Calculated properties

r2SCAN run on AlIrPdZn [P4mm, No. 99] finished: ρλ product along the least favorable axis = 21.4 ×10⁻¹⁶ Ω m²
r2SCAN run on Hf2O12P2W [Pbcn, No. 60] finished: d_NN(P–O) = 1.52 Å, d_NN(W–O) = 1.77 Å, d_NN(Hf–O) = 2.01 Å
r2SCAN run on Cu8Zn2Ge [C2/m] finished: elastic constant C46 = -1.0 GPa
HSE06 run on CdCl6PmTl [P-31c, No. 163] (remark: 4f levels left out) finished: theoretical VBM–CBM gap = 4.57 eV
r2SCAN run on K2O5Rb2Sb2 [Cm, No. 8] finished: mean Rb Bader volume = 26.9 Å^3, mean K Bader volume = 21.0 Å^3, mean Sb Bader volume = 28.3 Å^3, mean O Bader volume = 19.0 Å^3
r2SCAN run on Ga7In2Sn [Cmmm, No. 65] finished: N_5s(E_F) of In in states/(eV·In atom) = 0.10, N_5p(E_F) of In in states/(eV·In atom) = 0.30, N_4s(E_F) of Ga in states/(eV·Ga atom) = 0.095, N_4p(E_F) of Ga in states/(eV·Ga atom) = 0.28, N_5s(E_F) of Sn in states/(eV·Sn atom) = 0.079, N_5p(E_F) of Sn in states/(eV·Sn atom) = 0.36
r2SCAN run on N4Na2UZr [P2/m, No. 10] finished: electron DOS mass m_de = 2.5 m_e, effective conduction band density of states (300 K) = 9.8e+19 cm^-3, ΔE to next CB = 0.45 eV, effective mass (holes) = 1.1 m_e, valence band DOS mass = 1.3 m_e, valence band effective density of states N_v at room temperature = 3.8e+19 cm^-3
r²SCAN+rVV10 shifted to the HSE06 gap run on BeCl4K2 [P21/m, No. 11] finished: zero-frequency electronic refractive index = 1.62, high-frequency dielectric constant = 2.62, index of refraction at 589 nm = 1.64, birefringence in the long-wavelength limit = 0.006, Δn(589 nm) = 0.006, Abbe value = 55